formula	system	functional	remark	result
amorphous SiO2 with 4.1 OH per nm²	reaction O-H* + MoO2Br2 → O-MoO2Br* + HBr at a full inhibitor layer of (dimethylamino)trimethylsilane (bound by SiMe3(NMe2) + H* → SiC3H9* + C2H7N; 2.8 per nm²), 1.45 nm² cell	HSE06-D3(BJ)//r²SCAN+rVV10	not checked against measurements; one patch of a glass that a learned potential made; the slab has a lower form	transition-state level, with the zero of energy at the separated reactants 0.77 eV; transition-state energy relative to the adsorbed state 1.41 eV; TS energy on the inhibited surface relative to that on the uninhibited surface, each at its best site 0.83 eV; final-state energy with products adsorbed, relative to reactants at infinite separation -0.01 eV; E(separated products) − E(separated reactants) 0.30 eV
a-In-Zn-O (cation ratio In:Zn = 2:1)	In atom (bonded to 5 O; 3.84 Å from the defect) at an O vacancy (charge +2; the missing O was bonded to 3 In; nearest metals In at 2.2 Å, In at 2.2 Å, In at 2.8 Å, In at 3.3 Å and In at 3.6 Å)	r2SCAN meta-GGA	such values missed their lab check, which had only other elements; a learned potential made the glass; includes a lasting rearrangement of the glass	indium-115 quadrupolar coupling C_Q 304 MHz; asymmetry η_Q of the quadrupole coupling tensor 0.26
bare (100) face of TiN	reaction C4H12NSi* + H2 → C4H13NSi + H* at a full inhibitor layer of bis(dimethylamino)dimethylsilane (bound by SiMe2(NMe2)2 → SiC4H12N* + C2H6N*; 1.1 per nm²), A = 1.78 nm² per cell	rev-vdW-DF2//r²SCAN+rVV10	r2SCAN+rVV10 missed its lab check on layers' densities and losses; other bonds change too	E(separated products) − E(separated reactants) 1.86 eV
gas-phase dissociation ZrMe4 → ZrMe3 + CH3	-	ωB97M-V//ωB97X-D3(BJ)	not checked against measurements	bond strength (BDE, 0 K) 3.23 eV